GAM run on D019 Fe3Ga (10-10) surface, 8.8 Å thick finished: work function φ = 4.4 eV
vdW-DF3-opt1 run on HfCuGe2 [P4/nmm], (100) surface, 3.8 Å film (remark: doubtful: it includes the strain energy of another functional's geometry) finished: surface energy γ = 1.6 J/m2
HSE06 run on LaRh2CoGa4 [No. 166], neutral Ga antisite on the La site, pure-element reservoirs, 32-atom supercell (remark: doubtful: it includes the strain energy of another functional's geometry) finished: energy of formation = 3.5 eV
LDA run on Zr3CoGe2 (001) surface [No. 62], 15.6 Å thick finished: density of states within about 0.2 eV of the Fermi energy = 0.832 states/eV per atom